DFT results

1. 7 at.% F-doped silica glass (SiOF) modeled as Si$_{36}$F$_{8}$O$_{68}$, reaction Si-F + HBr → Si-Br + HF of one molecule with one Si-F bond, cleavage of one 1.58 Å bond chosen for a low-lying product, between an attacked Si bonded to 1 F and 3 O and a leaving F bonded to 1 Si: r2SCAN on r2SCAN+rVV10 geometries (remark: not checked against measurements; the glass is a bond-switching model) energy of the pre-reaction complex relative to the gas-phase molecule and the bare glass -0.18 eV
2. borophosphosilicate glass with three B and two P to 14 Si (modelled as Si28B6P4O75), reaction B-O + HCl → B-Cl + H-O of one molecule with one B-O bond, at one 1.35 Å bond picked as typical, with the attacked B bonded to 3 O, and the leaving O to 1 B and 1 Si at an angle of 142° to the bond: PBE0-D3(BJ) on r2SCAN+rVV10 geometries (remark: not checked against measurements; the glass is a bond-switching model) energy of the pre-reaction complex relative to the gas-phase molecule and the bare glass -0.13 eV